Computed values

Formula & Symmetry & Case & Method & Remark & Result \\
\hline
gas-phase dissociative electron attachment e⁻ + In(OiPr)2 → In(OiPr)⁻ + OiPr & - & - & r2SCAN-D4//ωB97X-D3(BJ) & not checked against measurements & minimum energy thermochemically required for the reaction at 0 K 1.01 eV \\
gaseous BCl3(PMe3) & - & name: trichloro(trimethylphosphine)boron & PBE0-D3(BJ)//ωB97X-D3(BJ) & not checked against measurements; the ion is at best metastable; a dipole-bound anion wouldn't show in this basis & adiabatic EA (anion relaxes to weakly associated fragments) -0.55 eV \\
Ge(100)-2×1 surface saturated with H–Ge–Ge–OH dimers, all oriented the same way within a row & - & surface Ge atom (bonded to H and 3 Ge; 1.6 Å below the surface's top heavy atom; one of 4 alike) & r2SCAN on r2SCAN+rVV10 geometries & - & ground-state Bader charge of Ge 0.29 e; Bader charge on core-ionised Ge, counting the hole's positive charge -0.01 e \\
diamond cubic Si & Fd-3m & Zn on Si's site next to interstitial O, in its lowest form at each charge & DD-r2SCAN & - & trace of the relaxation volume tensor for q = -1, E$_F$ at the VBM 12.5 Å3; relaxation volume (charge state -1, electron reservoir at the CBM) 15.3 Å3; min. slope of formation energy vs. (001) biaxial tensile strain across orientational variants of the defect, q = -1, E$_F$ = VBM -122 meV/%; largest (most positive) strain derivative of the formation energy among defect orientations, (001) biaxial tension, charge state -1, Fermi level at the valence band maximum -51 meV/%; lowest slope of formation energy vs. tensile strain among defect orientations, uniaxial stress along [110], charge -1, Fermi level at the valence band maximum -116 meV/%; maximum strain derivative of the defect formation energy over orientations, uniaxial tension along [110], charge state -1, Fermi level at the VBM 2 meV/% \\
Cu⁻ formation via the gas-phase ion-pair process Cu(N$_2$) + e → Cu⁻ + N$_2$⁺ + e & - & - & ωB97M-V//ωB97X-D3(BJ) & not checked against measurements; unsure, as CCSD(T) disagrees & minimum energy thermochemically required for the reaction at 0 K 14.86 eV \\
SiH2 adsorbed on bare CoSi2(111), ending in a Si-Co-Si trilayer & - & coverage 0.91 per nm², intact & RPBE & - & shortest Si(adsorbate)-Co(surface) bond length 2.29 Å \\
magnesium-doped wurtzite ZnO (66.7% of cation sites) & - & (0001) film, -2% biaxial strain, one Mg$_{32}$Zn$_{16}$O$_{48}$ SQS, single-domain & r2SCAN+rVV10 & not checked against measurements & stiffness matrix element C11 215 GPa; stiffness matrix element C12 124 GPa; stiffness matrix element C13 105 GPa; stiffness matrix element C33 216 GPa; stiffness matrix element C44 43 GPa \\
P4mm BaTiO$_3$(001) ferroelectric capacitor with SrO-terminated SrRuO$_3$(001) top and bottom electrodes in short circuit & - & TiO$_2$-terminated film of 13 cation planes, cubic perovskite SrRuO$_3$ electrodes coherently strained to the film, sharp interfaces, monodomain & PBEsol on r2SCAN+rVV10 geometries & not checked against measurements; a band edge may be pinned at the Fermi level & E$_z$ in the film (+z along the out-of-plane polarization) -2.0 MV/cm \\
surface step NbCl$_5$* + H* ⟶ NbCl$_4$* + HCl* on NbSi$_2$(10-12) terminated by Si & - & - & rev-vdW-DF2 & this method missed its lab check; a lower path, on which other bonds change too, may exist & ΔE‡ from the separately adsorbed reactants 2.09 eV \\
W adatom on free-standing single-layer 1H-MoS$_2$ with a 21.8° tilt boundary of 5- and 7-fold rings containing S-S bonds & - & - & rev-vdW-DF2 on r2SCAN+rVV10 geometries & the same calculation in r2SCAN+rVV10 missed its lab check & binding energy at the most stable site, relative to the free atom (positive = bound) 9.51 eV; ΔE at the most stable site, relative to an adatom on the defect-free sheet -7.37 eV \\
isolated neutral N–S diatomic system & - & lowest electronic state found, head-on collision, vs. center-of-mass energy & scalar-relativistic LDA & not checked against measurements & internuclear separation at closest approach for E = 1000 eV 0.3166 Å; internuclear separation at closest approach for E = 3000 eV 0.1871 Å \\
clean Pt(111) & - & ordered monolayer of the thiol C8H18S (R-SH → RS* + ½ H2, R = octyl) & r2SCAN+rVV10 on rev-vdW-DF2 geometries & this kind of calculation missed its lab check & optimal packing density among 3.75, 4.28 and 5 (lowest energy per molecule) 3.75 molecules/nm² \\
substitutional Hf at the Mo site 1.5 Å below the Si-terminated Mo$_3$Si(110) surface & - & - & RPBE on rescaled rev-vdW-DF2 geometries & the same calculation in rev-vdW-DF2 missed its lab check on pure metals & reaction energy ΔE for host + Hf(s) → Hf-substituted host + Mo(s) -0.14 eV; energy change on moving the impurity to this site from an equivalent site 4.1 Å below the surface -0.10 eV \\
Mo(110), with half a layer of O in threefold hollows (2×1) & - & Mo atom (in Cl3MoO; bonded to O and 3 Cl, and to 2 O of the surface) of reacted MoOCl4 (split into Cl3MoO (on Mo and O) and Cl (on Mo)), coverage 0.89 per nm² & RPBE ΔSCF on r2SCAN+rVV10 geometries & its lab check passed, but had no case like this; other products may be lower; less sure for a transition metal in a compound & Fermi-referenced Mo 3d5/2 XPS binding energy calibrated to a single measured peak 229.34 eV; Mo 3d5/2 core-level shift with respect to the substrate line 1.45 eV \\
reaction cyclo[C(CH3)N(CH3)SiHN(CH3)]* → SiHN(C(CH3)(NCH3))(CH3)* on Ir(111) & - & - & rev-vdW-DF2 & - & N-Si separation at the saddle point for the dissociating bond 2.33 Å; magnitude of the TS imaginary frequency with the slab atoms held fixed 293 cm-1; total net Bader charge of the adsorbed species in the TS geometry 0.66 e; ZPE correction to E$_a$,fwd -0.05 eV \\
amorphous MoO3 with 4.1 OH per nm² (a model of molybdenum's native oxide) & - & reaction O-H* + SiMe3(NMe2) → O-SiMe3* + HNMe2 (SiMe3(NMe2) = (dimethylamino)trimethylsilane), 1.46 nm² cell, gas at 10 Pa & transition-state theory on rev-vdW-DF2//r2SCAN+rVV10 & this method missed its lab check on sticking probabilities; a lower, reacted state exists; an electron probably moves on adsorption; from a constrained structure, not a true saddle; one patch of a glass that a learned potential made; the adsorbed molecule is an ion; with estimated vibrations & Arrhenius activation energy of the reaction from the adsorbed state at 250 °C 0.38 eV; log10[k(250 °C)/s⁻¹] for the adsorbed precursor state reacting 6.9 \\
gaseous V(NH2)3 & - & name: triamidovanadium & ωB97M-V//ωB97X-D3(BJ) & the singlet is spin-contaminated, so the true gap is probably about twice this & electronic energy of the singlet state with respect to the triplet state 0.41 eV \\
perovskite SrTiO$_3$ with 5 Sr replaced by Ca in a supercell of 8 formula units & - & unstressed Pm structure, one quasi-random configuration, a ≤ b ≤ c in pseudocubic notation & DFT (LDA) & the same calculation in r2SCAN+rVV10 missed its lab check; the perovskite cell's tilts and polarity may come from its cation order; the cell is polar, so this may be a frozen ferroelectric's response; omits the quantum motion that keeps real SrTiO3 non-polar & soft TO mode frequency for E ∥ a 101 cm-1; polar soft-mode frequency ω$_{SM}$ along b 87 cm-1; soft phonon frequency for polarization along c 117 cm-1; a-axis soft-mode contribution normalized to the a-axis ionic dielectric constant 0.56; soft-mode fraction of the ionic dielectric constant along b 0.14; soft-mode share of the c-axis lattice permittivity 0.15 \\
interstitial H near the interface of amorphous HfO2 on monolayer WS2 & - & 0.4 Å into the monolayer WS2 from interface 2, bonded to 1 O at charge +1, bonded to 1 Hf at charge -1 & TASK & one site in one model; the same calculation in HSE06 missed its lab check & Hubbard U of the defect level, U_eff, with q = 0 as the middle charge state -3.23 eV \\
Zn diffusion along the Σ5 (210)[001] symmetric tilt grain boundary in fcc Cu & - & - & DFT-PBEsol & the same calculation in r2SCAN missed its lab check; may depend on the cell's width & E$_a$ along [001], with any defect formation energy included 0.83 eV; activation energy in the easiest direction minus the bulk value -1.18 eV; Q$_{gb}$ − Q$_v$ + E$_{seg}$ (minimum over directions, E$_{seg}$ < 0 for segregation) -1.35 eV \\
aqueous [Pt(NH3)2(OH)(H2O)]⁺ & - & square planar, singlet & B3LYP-D4/C-PCM with no outer waters & - & shortest bond length from Pt to ammonia 2.026 Å; longest bond length from Pt to ammonia 2.079 Å; platinum–hydroxide bond length 2.012 Å; Pt–O(water) bond distance 2.097 Å \\
wurtzite-phase Al$_{0.67}$Sc$_{0.33}$N(0001) layer between two platinum (111) contacts held at the same potential & - & 8 cation planes thick, ordered alloy with zigzag chains of the rarer cation, fcc Pt strained to fit the film, abrupt single-domain model, with 1/3 H added for each outermost cation at its top interface, polarized away from the top interface & r2SCAN+rVV10 & not checked against measurements & electron barrier shift ΔΦ$_e$ at the upper interface (nonstoichiometric minus stoichiometric) 0.13 eV \\
Hf$_{0.5}$Zr$_{0.5}$O$_2$:Al (Pca2₁, 6.25% cation-site substitution, 1.56% of O sites vacant for charge balance) & - & (001) layer under equibiaxial strain of 0%, one Hf$_{15}$Zr$_{15}$Al$_2$O$_{63}$ special quasi-random cell, domain-wall-free switching through Pbcm with oxygen displaced across the cation layers & DFT-r2SCAN & the same calculation in r2SCAN+rVV10 missed its lab check; real films switch at far lower fields & intrinsic E$_c$ from the steepest slope of the path (forward) 18.6 MV/cm; ideal coercive field from the steepest point of the switching energy profile, backward 15.4 MV/cm \\
HF$_2$⁻-mediated Si–O bond scission in the SiO$_2$ model cluster Si(OH)$_3$-OSiH$_3$ in water & - & 1 further explicit water, etchant at 1 mol/L, associative path & ωB97M-V/C-PCM//B3LYP-D4 & this method missed its lab check; with so few waters the separated reactants lie too high, so the etchant seems too reactive & G$_{rel}$ of the reactant complex (RC) at 25 °C, with the infinitely separated reactants set to zero 5.0 kJ/mol; ΔG‡(TS1) vs. separated reactants (Si–F formation, 25 °C) 36.6 kJ/mol; ΔG of the adduct intermediate with respect to the separate reactants at 25 °C 23.6 kJ/mol; Gibbs free energy ΔG at 25 °C of the second transition state, in which the Si–O bond breaks and H is transferred, referenced to infinitely separated reactants 41.2 kJ/mol; relative Gibbs energy of the post-reaction complex (25 °C, separated reactants as zero) 9.2 kJ/mol \\
polar o-Hf$_{0.5}$Zr$_{0.5}$O$_2$ co-doped on the cation sublattice with In (3.12%) and Ta (3.12%) & - & all stresses relaxed to zero, one SQS model Hf$_{15}$Zr$_{15}$InTaO$_{64}$, homogeneous (not domain-wall) switching with polar and spacer layers swapped & r2SCAN+rVV10 & not checked against measurements; another path to the same state is lower & activation barrier for ferroelectric switching 87.1 meV per formula unit \\
gaseous GaMe3(AsH3) & - & name: (arsine)trimethylgallium & B2GP-PLYP-D3(BJ)//ωB97X-D3(BJ) & not checked against measurements; the ion is at best metastable & E(neutral) − E(anion) at the anion's equilibrium geometry 1.43 eV \\
cleavage of the RhCl–F bond in gas-phase RhFCl & - & - & CCSD(T)//ωB97X-D3(BJ) & not checked against measurements & 0 K bond dissociation energy 4.05 eV \\
H at the Σ11 (113)[1-10] STGB of Al (fcc) & - & interstitial segregant, 2.52 atoms/nm² of boundary & r2SCAN + Landauer transport & this method missed its lab check on pure metals' clean boundaries; may not be converged & ΔRA relative to the clean boundary 0.032 fΩ m²; RA 0.379 fΩ m²; mean probability of electron backscattering at the interface 35.3 %; Landauer conductance per unit area 0.9317 ×10¹⁵ S/m² \\
amorphous Ga$_2$O$_3$ with one O atom replaced by N & - & at the position of a host O atom formerly bound to Ga (1.83 Å), Ga (1.91 Å) and Ga (1.92 Å) & DD-PBE0 & a learned potential made the glass; not checked against measurements, and a related check on crystals missed; one site in one model & incorporation energy of ½N$_2$ into the O vacancy (initial charge 0, final charge -1, Fermi energy at the CBM, negative if exothermic) -1.74 eV; incorporation energy of ½N$_2$ into the O vacancy (initial charge +2, final charge -1, Fermi energy at the CBM, negative if exothermic) -4.20 eV \\
C2 adsorbed on Al/Ir-terminated IrAl(110) & - & - & rev-vdW-DF2 & - & shortest adsorbate-to-substrate C–Ir bond distance 2.01 Å; shortest adsorbate-to-substrate C–Al bond distance 2.17 Å; d(C–C) in the adsorbate 1.30 Å \\
amorphous SiO2 with 4.1 OH per nm² & - & tris(dimethylamino)silane adsorbed on a full inhibitor layer of (dimethylamino)trimethylsilane (bound by SiMe3(NMe2) + H* → SiC3H9* + C2H7N; 2.8 per nm²), 1.45 nm² cell & r2SCAN+rVV10 & not checked against measurements; one patch of a glass that a learned potential made; the slab has a lower form & non-dissociative adsorption energy (negative if bound) -0.62 eV \\
fragmentation of an isolated SnH$_2$(NH$_2$)$_2$ molecule into SnH$_2$(NH$_2$)⁻ and NH$_2$ upon electron attachment & - & - & r2SCAN-D4//ωB97X-D3(BJ) & not checked against measurements & minimum energy thermochemically required for the reaction at 0 K 1.17 eV \\